{"formula": "In₂AgSbO₆", "sg": "R3", "xc": "r²SCAN", "maximum longitudinal piezoelectric stress coefficient [C/m²]": 0.52, "longitudinal piezoelectric d constant maximised over direction [pC/N]": 3.7, "highest piezoelectric d constant for shear deformation [pC/N]": 6.8, "unsigned hydrostatic piezo coefficient dh [pC/N]": 2.2, "maximum longitudinal piezoelectric voltage coefficient [mV m/N]": 33.3, "maximum piezoelectric coupling k² for the thickness mode [%]": 1.3}
{"formula": "LiCs₂AsO₄", "sg": "Cmc2₁", "xc": "r²SCAN", "maximum longitudinal piezoelectric stress coefficient [C/m²]": 0.04, "longitudinal piezoelectric d constant maximised over direction [pC/N]": 2.8, "highest piezoelectric d constant for shear deformation [pC/N]": 6.8, "unsigned hydrostatic piezo coefficient dh [pC/N]": 0.5, "maximum longitudinal piezoelectric voltage coefficient [mV m/N]": 37.8, "maximum piezoelectric coupling k² for the thickness mode [%]": 0.1}
{"formula": "KAl2(PO4)2F·4H2O", "sg": "Pba2", "xc": "r2SCAN+rVV10 and r2SCAN", "maximum longitudinal piezoelectric stress coefficient [C/m²]": 0.80, "longitudinal piezoelectric d constant maximised over direction [pC/N]": 9.3, "highest piezoelectric d constant for shear deformation [pC/N]": 20.8, "unsigned hydrostatic piezo coefficient dh [pC/N]": 7.2, "maximum longitudinal piezoelectric voltage coefficient [mV m/N]": 167, "maximum piezoelectric coupling k² for the thickness mode [%]": 11.5}
{"formula": "half-Heusler PtScSb", "xc": "r²SCAN", "maximum longitudinal piezoelectric stress coefficient [C/m²]": 0.12, "longitudinal piezoelectric d constant maximised over direction [pC/N]": 0.9, "highest piezoelectric d constant for shear deformation [pC/N]": 1.5, "unsigned hydrostatic piezo coefficient dh [pC/N]": 0.0, "maximum longitudinal piezoelectric voltage coefficient [mV m/N]": 5.2, "maximum piezoelectric coupling k² for the thickness mode [%]": 0.0}